Calculated properties

PBEsol gives tetragonal Ag<sub>2</sub>SrZn<sub>2</sub> [P4/nmm] a bulk modulus K of 60 GPa.